Calculated properties

compound & symmetry & method & cell volume per atom [Å^3/atom] \\
\hline
YPd3Au2 & Cmmm & DFT (r2SCAN) & 17.3 \\